Calculations on Sn2BeMgP4 [#82] with DD-RSH-CAM with spin-orbit coupling yield a theoretical bandgap energy of 1.9 eV.